When the ligand transfer F* + Zn(CH3)2 → CH3* + ZnF(CH3), which hands CH3 to a top Si atom (originally bonded to 3 O and 1 F) on a-SiO2 surface, F surface density 4.1 nm⁻² (A = 1.45 nm² per surface cell) is calculated with transition-state theory on rev-vdW-DF2//r2SCAN+rVV10 (remark: r2SCAN+rVV10 missed its lab check on barriers; one patch of a glass that a learned potential made; the surface is metastable, as it has a lower form), the log10 of the rate in s⁻¹ at which a free site reacts over the barrier with the gas at 1 Torr, 150 °C is -14.2, the log10 of the rate in s⁻¹ at which a free site reacts over the barrier with the gas at 1 Torr, 250 °C is -11.2, the log10 of the rate in s⁻¹ at which a free site reacts over the barrier with the gas at 1 Torr, 350 °C is -9.2, the log10 of the first-order rate constant in s⁻¹ for reaction of the adsorbed reactant at 150 °C is -6.5, the log10 of the first-order rate constant in s⁻¹ for reaction of the adsorbed reactant at 250 °C is -3.0 and the log10 of the first-order rate constant in s⁻¹ for reaction of the adsorbed reactant at 350 °C is -0.7.
We ran transition-state theory on r2SCAN+rVV10 on the etch step (*Si)2(*SiH)Si(NH2) + HBr(g) → (*Si)2SiBr(NH2) + *SiH2 (HBr breaking the Si-Si dimer bond) on Si(100)-(2×1) fully covered by NH2–Si–Si–H dimers, all oriented the same way within the row (1.18 nm² slab model) (remark: this method missed its lab check on barriers; a higher saddle may lie on the way) and found that its log base 10 of the number of barrier crossings per second per open site from the gas at 250 °C and 1 Torr is -0.4 and its log base 10 of the number of barrier crossings per second per open site from the gas at 600 °C and 1 Torr is 1.0.
We ran transition-state theory on RPBE//r2SCAN+rVV10 on the etch step (*Ge)(*GeH)2Ge• + CF4(g) → (*Ge)(*GeH)2GeF + CF3(g) (the dangling bond taking F from CF4) on (110) surface of germanium with every outermost atom terminated by a single hydrogen atom (1.36 nm² slab model) (remark: r2SCAN+rVV10 missed its lab check on barriers; semilocal DFT tends to lower or remove radicals' barriers) and found that its log base 10 of the number of barrier crossings per second per open site from the gas at 25 °C and 1 Torr is -20.9, its log base 10 of the number of barrier crossings per second per open site from the gas at 250 °C and 1 Torr is -10.4 and its log base 10 of the number of barrier crossings per second per open site from the gas at 600 °C and 1 Torr is -4.6.